First-principles data

Compound, System, Theory, Remark, Result
bare (110) face of tungsten, "reaction [C4H9S]* + Al(iBu)3 → iBu* + [C4H9S]Al(iBu)2 (Al(iBu)3 = triisobutylaluminium) at a full inhibitor layer of butanethiol (bound by BuSH → C4H9S* + ½ H2; 6.1 per nm²), less one molecule per cell,, lateral cell area: 1.48 nm²", rev-vdW-DF2//r2SCAN+rVV10, "not checked against measurements; from a constrained structure, not a true saddle; the reference layer relaxed to a lower form", transition-state energy referenced to the reactants at infinite separation 4.10 eV; activation energy Ea referenced to the adsorbed state 4.75 eV
amorphous HfO2 surface with an OH density of 6.7 nm⁻², "reaction [C6H6N]* + ZrCl4 → Cl* + [C6H6N]ZrCl3 at a full inhibitor layer of aniline (bound by aniline + OH* → C6H6N* + H2O; 4.2 per nm²), lateral cell area: 1.19 nm²", ωB97M-V//r2SCAN+rVV10, not checked against measurements; one patch of a glass that a learned potential made, "transition-state energy referenced to the reactants at infinite separation 0.48 eV; activation energy Ea referenced to the adsorbed state 1.20 eV; adsorbed-product state energy with respect to the isolated reactants -1.04 eV; reaction energy to the fully separated products, referenced to the separated reactants 0.06 eV"